[HSE06] B1 InP, Ca_In defect, 1/16 substitution: density of electronic states g(E) within roughly 0.4 eV on either side of the Fermi level = 0.416 states/eV per atom
[r2SCAN+SOC] MgTi2Pd4Zn (R-3m, no. 166), Va_Pd⁰ defect (8-fold site), 32-atom simulation cell: density of electronic states g(E) within roughly 0.4 eV on either side of the Fermi level = 0.780 states/eV per atom
[r2SCAN] Ba6PN2 (P-1, no. 2), Va_Ba⁰ defect (next to 2 N and 1 P), 36-atom simulation cell: density of electronic states g(E) within roughly 0.4 eV on either side of the Fermi level = 0.420 states/eV per atom
[PBEsol] Hf2Pd3Ag (P4mm, no. 99), C_i⁰ defect, 24-atom simulation cell: density of electronic states g(E) within roughly 0.4 eV on either side of the Fermi level = 0.342 states/eV per atom
[optB88-vdW] Ti5Ge3 (P63/mcm), Au substituting for Ti (15-fold site), 1 in 20: density of electronic states g(E) within roughly 0.4 eV on either side of the Fermi level = 0.772 states/eV per atom
[r2SCAN] Sr2AgZn4Ga3 (C222, no. 21), Hg_Ga defect (5-fold site), 1/9 substitution: density of electronic states g(E) within roughly 0.4 eV on either side of the Fermi level = 0.384 states/eV per atom
[PBEsol] GeTe, Se_Te defect in a sheet, 6.25% Se-doped: density of electronic states g(E) within roughly 0.4 eV on either side of the Fermi level = 0.002 states/eV per atom
[PBEsol] La3AlN (R-3m, no. 166), S_N defect, 1/7 substitution: density of electronic states g(E) within roughly 0.4 eV on either side of the Fermi level = 0.601 states/eV per atom
[r2SCAN] ordered Sn0.5Ge0.125Si0.375 (R3m, no. 160) (remark: doubtful: the average over energy may be far from the value at the Fermi level itself, and can even change the other way): density of electronic states g(E) within roughly 0.4 eV on either side of the Fermi level = 0.166 states/eV per atom
[LDA] Ni7Au2 (P-31m, no. 162): density of electronic states g(E) within roughly 0.4 eV on either side of the Fermi level = 1.582 states/eV per atom, spin polarization P close to the Fermi level = -58.04 %, maximum atom-resolved spin moment = 0.615 μB
[r2SCAN] Rh5Co7 (P3m1, no. 156), Ag_Rh defect (site 4 of 5), 20% Ag-doped: density of electronic states g(E) within roughly 0.4 eV on either side of the Fermi level = 0.858 states/eV per atom, spin polarization P close to the Fermi level = -38.90 %, net spin magnetisation per cell = 15.92 μB, maximum atom-resolved spin moment = 2.105 μB
[LDA] RhPb2 (I4/mcm, no. 140): density of electronic states g(E) within roughly 0.4 eV on either side of the Fermi level = 0.580 states/eV per atom